Calculated properties

formula, space group, case, functional, remark, result
Si, Fd-3m, "in uniaxial strain normal to (100), lateral lattice held", r2SCAN meta-GGA, -, stiffness of the softest long-wavelength acoustic wave (at 27% tensile strain) 13.1 GPa
amorphous InGaZnO4, -, "Zn atom (bonded to 3 O; to 4 O without the defect; 2.67 Å from the defect) at an O vacancy holding two H (charge +2; as one H on metal and a hydroxyl; the missing O was bonded to 2 In and 1 Zn; nearest metals In at 2.0 Å, In at 2.3 Å, Zn at 2.7 Å, Ga at 3.4 Å and Ga at 3.6 Å)", LAK on r2SCAN geometries, such values missed their lab check; a learned potential made the glass; the structure isn't a minimum in HSE06, quadrupole coupling C_Q of ⁶⁷Zn 51.9 MHz
gaseous Ta(CH3O)5, -, 10 Pa in N2 diluent (100 Pa), r2SCAN-D4//PBE0-D3(BJ), not checked against measurements, log10 of the equilibrium fraction of formula units that are monomers (100 °C) -2.1; log10 of the equilibrium fraction of formula units that are monomers (200 °C) -0.2; log10 of the equilibrium fraction of formula units that are monomers (300 °C) 0.0; log10 of the equilibrium fraction of formula units that are monomers (400 °C) 0.0
amorphous SiO2 with 4.1 OH per nm², -, "Mg atom (bonded to 4 O of the surface) of the adsorbed product of the step O-H* + O-Mg(C5H5)* → (O)2Mg* + CpH (earlier: MgCp2 binds at O-H and loses Cp as CpH), coverage 0.69 per nm²", HSE06 ΔSCF on r2SCAN+rVV10 geometries, "its lab check passed, but had no case like this; one small patch, and a learned potential made the glass; the surface is metastable, as it has a lower form; its calibration, in a metal, may not carry over; the product may have lower forms", "core-level Mg 2p3/2 binding energy (from the vacuum level of the adsorbate-free surface, calibrated to one measured line) 58.10 eV"
wurtzite AlN with Sc on 33.3% of the cation sites, -, "(0001) film at +1% biaxial strain, one quasi-random Al32Sc16N48 cell", r2SCAN+rVV10, -, volume per cation site 23.16 Å³; c/a ratio 1.496; mean internal parameter u 0.4012; mean in-plane stress (positive if tensile) 2.8 GPa
lone ruthenium adatom on Ru(0001), -, -, DFT (PBEsol), the same calculation in r2SCAN+rVV10 missed its lab check on metal adatoms; functionals disagree on its spin, adsorption energy from the free atom (negative if bound) -6.246 eV
the reaction Mo((CH3)3CN)(N(CH3)2)* → Mo(N(CH3)2)* + (CH3)3CN* on Mo(110), -, -, optB88-vdW//rev-vdW-DF2, the same calculation in rev-vdW-DF2 missed its lab check; no saddle was found on the path, energy of the proposed path's top above the adsorbed reactant 0.11 eV
a-In-Ga-O (cation ratio In:Ga = 3:1), -, "Ga atom (bonded to 4 O; 2.46 Å from the defect) at interstitial H (charge -1; as a hydroxyl; nearest metals Ga at 2.5 Å, Ga at 2.5 Å, In at 2.5 Å, In at 2.6 Å and In at 2.7 Å)", LAK on r2SCAN geometries, "such values missed their lab check; a learned potential made the glass; metals trap two of the electrons, and in HSE06 such forms are almost never as stable as charge +1; the sign means little, as η is near 1", quadrupole coupling C_Q of ⁷¹Ga -14.1 MHz
the gas-phase reaction GaH2(SiMe3) → GaH + SiHMe3, -, -, CCSD(T)//PBE0-D3(BJ), not checked against measurements, activation enthalpy at 298 K (one step) 133.4 kJ/mol
amorphous Al2O3 with a surface OH density of 7.2 nm⁻², -, "S atom (in a molecule with no bond to the surface; bonded to 2 C) of intact adsorbed thiophene, surface concentration Γ = 0.90 nm⁻²", HSE06 ΔSCF on r2SCAN+rVV10 geometries, "its lab check passed, but had no case like this; one small patch, and a learned potential made the glass; the surface is metastable, as it has a lower form; a bond of the surface opens", "core-level S 2p3/2 binding energy (from the vacuum level of the adsorbate-free surface, calibrated to one measured line) 169.17 eV"
c-In2O3, -, "V_In–F_O, charge -1, spin 1/2, on the In site with 6 O at a mean 2.19 Å, about C1 symmetry, nucleus: In with 6 O at 2.05 to 2.28 Å, 2.28 Å from the atom with the most spin", HSE06 hybrid DFT, this charge is never the stable one; the isotropic part lacks core polarization, principal ¹¹⁵In hyperfine value (smallest in size) -52.4 MHz; principal ¹¹⁵In hyperfine value (middle in size) -53.6 MHz; principal ¹¹⁵In hyperfine value (largest in size) -59.4 MHz
H-covered 4H-SiC(11-20), -, "reaction CH3(g) + H* → CH4(g) (abstraction by a radical) at a surface Si atom, 1.07 nm² cell", transition-state theory on rev-vdW-DF2//r2SCAN+rVV10, r2SCAN+rVV10 missed its lab check on barriers, "log10 of the rate of crossing the barrier in s⁻¹ (from the gas at 1 Torr, per free site, 1100 °C) 4.2; log10 of the rate of crossing the barrier in s⁻¹ (from the gas at 1 Torr, per free site, 1350 °C) 4.3; log10 of the rate of crossing the barrier in s⁻¹ (from the gas at 1 Torr, per free site, 1600 °C) 4.4"
"In-Ga-Zn oxide (amorphous, 10:1:1 metal atomic ratio)", -, "In atom (bonded to 6 O at 2.11 to 2.41 Å), quenched sample no. 4, free of defects", r2SCAN meta-GGA, "such values missed their lab check, which had only other elements; a learned potential made the glass", quadrupole coupling C_Q of ¹¹⁵In 214 MHz; field-gradient asymmetry η 0.89
SiH3* on Co/Si-terminated CoSi2(110), -, -, rev-vdW-DF2, -, net Bader charge on the adsorbate 0.01 e; work function change on adsorption (one adsorbate per 1.21 nm²) -0.17 eV; highest harmonic wavenumber of the adsorbate 2161 cm-1
R3m InGaZnO4 with 25% of the In atoms replaced by Sb (3.1×10²¹ cm⁻³), -, "crystal with separate Ga and Zn layers, neutral dopants in a periodic supercell, undoped r2SCAN lattice parameters, without SOC", HSE06 on r2SCAN geometries, not checked against measurements, calculated mean energy of the impurity band in the gap (above the valence band edge) 2.07 eV; calculated bottom of the impurity band in the gap (above the valence band edge) 1.23 eV; calculated top of the impurity band in the gap (above the valence band edge) 2.36 eV; filling of the impurity band in the gap 100 %; share on Sb of the impurity band in the gap 34 %; share on Sb's neighbors of the impurity band in the gap 56 %
3R-MoS2, R3m, "F on S's site, on the 3a site with 3 Mo neighbours at a mean 2.40 Å", DD-RSH-CAM, this method missed its lab check on levels, emission width at 300 K (electron capture at charge +1) 0.29 eV